Calculated properties

At the PET-OMat-S (machine-learned potential) level, RhGe4 [P3121] shows a heat of formation of -0.18 eV/atom. At the SevenNet-0 (machine-learned potential) level, Co4Ir2Fe [Amm2, #38] shows a heat of formation of 0.02 eV/atom.